Compound, Functional, Remark, Thermochemical threshold energy at 0 K [eV]
the gas-phase dissociative ionization e⁻ + BCl2(NH3) → BCl(NH3)⁺ + Cl + 2 e⁻, PBE0-D3(BJ)//ωB97X-D3(BJ), not checked against measurements, 10.94